First-principles data

With r2SCAN meta-GGA, we obtain for ScTi (Pmmn) an orbital-resolved DOS at E_F for Sc 3d (eV⁻¹ per Sc atom) of 1.00 and an orbital-resolved DOS at E_F for Ti 3d (eV⁻¹ per Ti atom) of 0.55. With r2SCAN meta-GGA, we obtain for cubic Al17 Cr12 (I-43m) an orbital-resolved DOS at E_F for Cr 3d (eV⁻¹ per Cr atom) of 0.64 and an orbital-resolved DOS at E_F for Al 3p (eV⁻¹ per Al atom) of 0.26. With r2SCAN+rVV10, we obtain for orthorhombic As2 Sb1 Sn3 (Fmm2) an orbital-resolved DOS at E_F for Sn 5s (eV⁻¹ per Sn atom) of 0.11, an orbital-resolved DOS at E_F for Sn 5p (eV⁻¹ per Sn atom) of 0.20, an orbital-resolved DOS at E_F for Sb 5s (eV⁻¹ per Sb atom) of 0.034, an orbital-resolved DOS at E_F for Sb 5p (eV⁻¹ per Sb atom) of 0.23, an orbital-resolved DOS at E_F for As 4s (eV⁻¹ per As atom) of 0.025 and an orbital-resolved DOS at E_F for As 4p (eV⁻¹ per As atom) of 0.22. With r2SCAN meta-GGA, we obtain for tetragonal In1 Ir1 Nb1 Rh1 (I-4m2) an orbital-resolved DOS at E_F for Nb 4d (eV⁻¹ per Nb atom) of 0.63, an orbital-resolved DOS at E_F for Rh 4d (eV⁻¹ per Rh atom) of 0.35, an orbital-resolved DOS at E_F for Ir 5d (eV⁻¹ per Ir atom) of 0.26, an orbital-resolved DOS at E_F for In 5s (eV⁻¹ per In atom) of 0.004 and an orbital-resolved DOS at E_F for In 5p (eV⁻¹ per In atom) of 0.10. Calculations on tetragonal Au5 In1 Mg4 (P4/mmm) with r2SCAN meta-GGA yield an orbital-resolved DOS at E_F for Au 5d (eV⁻¹ per Au atom) of 0.051, an orbital-resolved DOS at E_F for In 5s (eV⁻¹ per In atom) of 0.17 and an orbital-resolved DOS at E_F for In 5p (eV⁻¹ per In atom) of 0.34. Calculations on orthorhombic Co5 Ni6 Pt1 (Cmmm) with r2SCAN meta-GGA yield an orbital-resolved DOS at E_F for Co 3d (eV⁻¹ per Co atom) of 0.75, an orbital-resolved DOS at E_F for Ni 3d (eV⁻¹ per Ni atom) of 0.53 and an orbital-resolved DOS at E_F for Pt 5d (eV⁻¹ per Pt atom) of 0.43. Calculations on orthorhombic Ge3 Ni2 Sr3 (Cmcm) with r2SCAN meta-GGA yield an orbital-resolved DOS at E_F for Sr 4d (eV⁻¹ per Sr atom) of 0.57, an orbital-resolved DOS at E_F for Ni 3d (eV⁻¹ per Ni atom) of 0.70, an orbital-resolved DOS at E_F for Ge 4s (eV⁻¹ per Ge atom) of 0.032 and an orbital-resolved DOS at E_F for Ge 4p (eV⁻¹ per Ge atom) of 0.69. With r2SCAN meta-GGA, we obtain for monoclinic Ge3 N3 Sc4 Ti2 (C2/c) an orbital-resolved DOS at E_F for Sc 3d (eV⁻¹ per Sc atom) of 0.34, an orbital-resolved DOS at E_F for Ti 3d (eV⁻¹ per Ti atom) of 0.81, an orbital-resolved DOS at E_F for Ge 4s (eV⁻¹ per Ge atom) of 0.011, an orbital-resolved DOS at E_F for Ge 4p (eV⁻¹ per Ge atom) of 0.13 and an orbital-resolved DOS at E_F for N 2p (eV⁻¹ per N atom) of 0.040.